Simulation summary

Th5C [R-3m] by r²SCAN → phonon-limited resistivity at 300 K along the best direction in r2SCAN 34.99 μΩ cm
hafnium zirconium carbide (Hf2ZrC2) [C2/m, #12] by r²SCAN → phonon-limited resistivity at 300 K along the best direction in r2SCAN 17.30 μΩ cm, ratio of the highest to the lowest resistivity by direction in r2SCAN 1.80, phonon-limited resistivity at 77 K by Ziman's formula in r2SCAN 2.10 μΩ cm, rise of the phonon-limited resistivity with temperature at 300 K in r2SCAN 0.448 % per K, Drude lifetime of the electrons at 300 K in r2SCAN 17.8 fs, plasma energy in r2SCAN 3.65 eV
calcium palladium silicide (Ca3Pd7Si4) [C2/m, #12] by r²SCAN → phonon-limited resistivity at 300 K along the best direction in r2SCAN 35.29 μΩ cm
Ba3BiO [Pm-3m] by r²SCAN → phonon-limited resistivity at 300 K along the best direction in r2SCAN 42.30 μΩ cm, ratio of the highest to the lowest resistivity by direction in r2SCAN 1.00, phonon-limited resistivity at 77 K by Ziman's formula in r2SCAN 8.83 μΩ cm, rise of the phonon-limited resistivity with temperature at 300 K in r2SCAN 0.346 % per K, Drude lifetime of the electrons at 300 K in r2SCAN 10.0 fs, plasma energy in r2SCAN 3.41 eV
dysprosium bismuth telluride (Dy4Bi3Te) [I4/mmm, #139] by r²SCAN → phonon-limited resistivity at 300 K along the best direction in r2SCAN 25.11 μΩ cm
hafnium gallium carbide (Hf4GaC2) [Cmcm, #63] by r²SCAN → phonon-limited resistivity at 300 K along the best direction in r2SCAN 20.90 μΩ cm
Mg-Pt-Ga compound MgPt3Ga3 [R3m, #160] by r²SCAN → phonon-limited resistivity at 300 K along the best direction in r2SCAN 13.55 μΩ cm, ratio of the highest to the lowest resistivity by direction in r2SCAN 2.56, phonon-limited resistivity at 77 K by Ziman's formula in r2SCAN 3.56 μΩ cm, rise of the phonon-limited resistivity with temperature at 300 K 0.346 % per K, Drude lifetime of the electrons at 300 K in r2SCAN 12.2 fs, plasma energy in r2SCAN 4.85 eV
Hf-Pd-Cu compound Hf2Pd3Cu [P4mm, #99] by r²SCAN → phonon-limited resistivity at 300 K along the best direction in r2SCAN 8.86 μΩ cm, ratio of the highest to the lowest resistivity by direction in r2SCAN 1.66, phonon-limited resistivity at 77 K by Ziman's formula in r2SCAN 1.92 μΩ cm, rise of the phonon-limited resistivity with temperature at 300 K in r2SCAN 0.350 % per K, Drude lifetime of the electrons at 300 K in r2SCAN 27.6 fs, plasma energy in r2SCAN 4.16 eV